orthorhombic barium titanate in Amm2, orthorhombic, biaxially strained by +0.5% in the (001) plane
functional: PET-OMAD-S (machine-learned potential)
strain energy: 0.651 meV per atom
⟨σ∥⟩ (tension positive): 1.616 GPa

tetragonal CsAuCl3 perovskite in I4/mmm, tetragonal, uniaxial strain ε = +2.4% along [001]
functional: DFT (PBEsol)
strain energy: 1.339 meV per atom
uniaxial stress (tension positive): 0.699 GPa